{"compound": "bare Cu(111) surface", "system": "ordered monolayer of the phosphonic acid C4H11O3P (R-PO(OH)2 → RPO3H* + ½ H2, R = butyl), packing density 4.55 molecules/nm², 1 per supercell", "method": "rev-vdW-DF2", "remark": "this kind of calculation missed its lab check; such tilts were far too large", "tilt of the tails from the surface normal [degrees]": 19}